Calculated properties

Calculations on monoclinic NiMgRbCl<sub>6</sub> in C2, No. 5 with r2SCAN+U+rVV10 yield an energy offset ΔE to the next same-spin valence band of 0.15 eV.
Calculations on rhombohedral Ga<sub>2</sub>EuI<sub>6</sub> in R3, No. 146 with r2SCAN+rVV10 yield an energy offset ΔE to the next same-spin valence band of 0.00 eV and an energy offset to the valence-band maximum of the other spin channel of 1.80 eV.